ωB97M-V on a saddle from the learned potential OrbMol-v2 run on the gas-phase reaction HfCl4 + SiH(OSiH3)3 → Hf(Si(OSiH3)3)Cl3 + HCl, second reactant: a molecular model of a hydride; surface modeled: silica (remark: not checked against measurements; DFT didn't confirm this saddle) finished: E_el(TS) − ΣE_el(isolated reactants) for the singlet path = 133.1 kJ mol⁻¹
PW6B95-D3(BJ) on a saddle from the learned potential OrbMol-v2 run on vapor-phase oxidative addition (OA) step NiCl2 + HCl → NiHCl3 (remark: not checked against measurements; DFT didn't confirm this saddle) finished: transition-state electronic energy relative to the separated reactants (triplet path) = 203.9 kJ/mol
PW6B95-D3(BJ) on a saddle from the learned potential OrbMol-v2 run on the gas-phase abstraction RuOF4 + H → RuOF3 + HF (remark: not checked against measurements; DFT didn't confirm this saddle) finished: E_elec(TS) − E_elec(separated reactants) on the doublet surface = 27.5 kJ mol⁻¹
r²SCAN-D4 on a saddle from the learned potential OrbMol-v2 run on the gas-phase ligand exchange RuOF4 + BH3 → RuH(O)F3 + BH2F (remark: not checked against measurements; DFT didn't confirm this saddle) finished: E_el(TS) − ΣE_el(isolated reactants) for the singlet path = -29.0 kJ mol⁻¹
ωB97M-V on a saddle from the learned potential OrbMol-v2 run on vapor-phase oxidative addition (OA) step Ru(CH2CHCHCH2)(CO)2 + H2 → RuH2(CH2CHCHCH2)(CO)2 (remark: not checked against measurements; DFT didn't confirm this saddle) finished: E_el(TS) − E_el(separated reactants) for singlet step 2 of 2 = -68.4 kJ mol⁻¹
ωB97M-V on a saddle from the learned potential OrbMol-v2 run on gas-phase oxidative addition CuCp + H2 → CuH2Cp (remark: not checked against measurements; DFT didn't confirm this saddle) finished: transition-state electronic energy relative to the separated reactants (triplet path) = 283.1 kJ/mol
PW6B95-D3(BJ) on a saddle from the learned potential OrbMol-v2 run on gas-phase protolysis MoH2Cp2 + N2H4 → MoH(NH2NH)Cp2 + H2 (remark: not checked against measurements; DFT didn't confirm this saddle) finished: E_el(TS) − E_el(separated reactants) for singlet step 2 of 2 = 220.0 kJ mol⁻¹
PBE0-D3(BJ) on a saddle from the learned potential OrbMol-v2 run on TiBr4 + N2H4 → Ti(NH2NH)Br3 + HBr (gas-phase protonolysis) (remark: not checked against measurements; DFT didn't confirm this saddle) finished: E_el(TS) − E_el(separated reactants) for singlet step 1 of 2 = -13.3 kJ mol⁻¹
PBE0-D3(BJ) on a saddle from the learned potential OrbMol-v2 run on homogeneous gas reaction WO2Cl2 + BCl3 → WO(BCl2O)Cl3 (addition route) (remark: not checked against measurements; DFT didn't confirm this saddle) finished: E_el(TS) − ΣE_el(isolated reactants) for the singlet path = -6.2 kJ mol⁻¹
PW6B95-D3(BJ) on a saddle from the learned potential OrbMol-v2 run on abstraction Ta(CH3)3Cl2(g) + H(g) → Ta(CH3)3Cl(g) + HCl(g) (remark: not checked against measurements; DFT didn't confirm this saddle; strong spin-orbit coupling is left out) finished: E_elec(TS) − E_elec(separated reactants) on the doublet surface = -10.5 kJ mol⁻¹
PW6B95-D3(BJ) on a saddle from the learned potential OrbMol-v2 run on gas-phase conversion of NbI5 to Nb(SiH3)I4 via silylation by Si2H6 with release of SiH3I (remark: not checked against measurements; DFT didn't confirm this saddle) finished: E_el(TS) − ΣE_el(isolated reactants) for the singlet path = 84.3 kJ mol⁻¹
PBE0-D3(BJ) on a saddle from the learned potential OrbMol-v2 run on the gas-phase silylation MoCl4 + Si2H6 → Mo(SiH3)Cl3 + SiH3Cl (remark: not checked against measurements; DFT didn't confirm this saddle) finished: transition-state electronic energy relative to the separated reactants (triplet path) = 88.4 kJ/mol
ωB97M-V on a saddle from the learned potential OrbMol-v2 run on the gas-phase oxidative addition Ir(MeCp) + CH4 → IrH(MeCp)(CH3) (remark: not checked against measurements; DFT didn't confirm this saddle; strong spin-orbit coupling is left out) finished: transition-state electronic energy relative to the separated reactants (triplet path, step 1 of 2) = -1.9 kJ/mol
PW6B95-D3(BJ) on a saddle from the learned potential OrbMol-v2 run on gas-phase conversion of Ir(CH2CHCH2)(CO)3 to Ir(SiH3)(CO)3 via silylation by Si2H6 with release of SiH3CH2CHCH2 (remark: not checked against measurements; DFT didn't confirm this saddle) finished: E_el(TS) − E_el(separated reactants) for singlet step 1 of 2 = 64.4 kJ mol⁻¹
PBE0-D3(BJ) on a saddle from the learned potential OrbMol-v2 run on the gas-phase oxidative addition CoCl2 + NH3 → CoH(NH2)Cl2 (remark: not checked against measurements; DFT didn't confirm this saddle) finished: E_elec(TS) − E_elec(separated reactants) on the doublet surface = 231.5 kJ mol⁻¹
PW6B95-D3(BJ) on a saddle from the learned potential OrbMol-v2 run on homogeneous gas reaction MoO2I2 + CH3OH → Mo(OHCH2O)(OH)I2 (addition route) (remark: not checked against measurements; DFT didn't confirm this saddle) finished: E_el(TS) − ΣE_el(isolated reactants) for the singlet path = 238.9 kJ mol⁻¹